Computed values

Calculations on Sb substituting for Te in Li2BaSiTe4 in I-42m (1 in 16) with DFT-r2SCAN yield a total magnetic moment per cell of 1 μB and a largest atomic spin magnetic moment of 0.264 μB.